Calculated properties

In1 Si1 Te3 (space group No. 12), V_Te center, site 4i at 0.25 0 0.26; r2SCAN+rVV10 with HSE06 band edges; (1+/2+) charge transition level above the VBM: 0.30 eV; (1+/2+) charge transition level below the CBM: 0.80 eV; (0/1+) charge transition level above the VBM: 0.31 eV; (0/1+) charge transition level below the CBM: 0.79 eV
rhombohedral silver bismuth selenide (space group No. 166), Bi_Ag center; r2SCAN with HSE06 band edges (remark: further charges may be stable); (1+/2+) charge transition level above the VBM: 0.72 eV; (1+/2+) charge transition level below the CBM: 0.00 eV; (0/1+) charge transition level above the VBM: 0.72 eV; (0/1+) charge transition level below the CBM: 0.00 eV
Fr3 Lu1 O8 P2 (space group No. 164), Oᵢ center; r2SCAN with HSE06 band edges; (0/1+) charge transition level above the VBM: 1.11 eV; (0/1+) charge transition level below the CBM: 4.97 eV; (1-/0) charge transition level above the VBM: 3.38 eV; (1-/0) charge transition level below the CBM: 2.70 eV; (2-/1-) charge transition level above the VBM: 4.51 eV; (2-/1-) charge transition level below the CBM: 1.57 eV
Sr3P6O6N8 (space group P-3), Mn on Sr's site, site 2d at 1/3 2/3 0.12; r2SCAN with HSE06 band edges (remark: further charges may be stable); (2-/0) charge transition level above the VBM: 4.57 eV; (2-/0) charge transition level below the CBM: 1.44 eV; (3-/2-) charge transition level above the VBM: 5.03 eV; (3-/2-) charge transition level below the CBM: 0.98 eV
trirutile-type magnesium tantalate, Cr_Mg center; DFT-HSE06; (2+/3+) charge transition level above the VBM: 0.33 eV; (2+/3+) charge transition level below the CBM: 4.07 eV; (1+/2+) charge transition level above the VBM: 0.78 eV; (1+/2+) charge transition level below the CBM: 3.63 eV; (0/1+) charge transition level above the VBM: 4.03 eV; (0/1+) charge transition level below the CBM: 0.38 eV
B2 Be1 Na2 O5 (space group No. 15), Be_B center; DFT-HSE06 (remark: further charges may be stable); (1-/0) charge transition level above the VBM: 1.73 eV; (1-/0) charge transition level below the CBM: 5.03 eV
Ba₂SrWO₆ (barium strontium tungsten oxide) (space group No. 148), N_O center; r2SCAN with HSE06 band edges; (2+/3+) charge transition level above the VBM: 0.82 eV; (2+/3+) charge transition level below the CBM: 3.62 eV; (1+/2+) charge transition level above the VBM: 1.82 eV; (1+/2+) charge transition level below the CBM: 2.62 eV; (1-/1+) charge transition level above the VBM: 2.07 eV; (1-/1+) charge transition level below the CBM: 2.37 eV
chalcopyrite beryllium silicon nitride, Siᵢ center; r2SCAN with HSE06 band edges; (0/1+) charge transition level above the VBM: 4.34 eV; (0/1+) charge transition level below the CBM: 0.53 eV